First-principles data

crystal, space group, case, functional, remark, density of states within about 0.4 eV of the Fermi level [states/eV per atom]
WHf3O8, Cmmm, -1.5% biaxial strain in the (001) plane, GGA-PBE, doubtful, 0.530
Nb7TaC4N4, C2, "+2.4% biaxial strain in the (001) plane, other dimensions held", r²SCAN+rVV10, -, 0.551